Computed values

BaSr2V2O8 (R-3m, No. 166) by DFT-r2SCAN → formation energy from the elements -3.1 eV per atom
TaNb2Re3 (Cmmm, No. 65) by DFT-r2SCAN → mass density 15.79 g/cm³, energy above the convex hull of competing phases 1 meV atom⁻¹, energy of cohesion 7.65 eV per atom, Fermi-level density of states 0.22 per eV per atom
TaNb11Si11B (Imm2, No. 44), (001) facet by DFT-r2SCAN → surface energy γ 1.8 J/m^2
KBaBi2Nb3O12 (Cm, No. 8) by DFT-r2SCAN → formation energy from the elements -2.5 eV per atom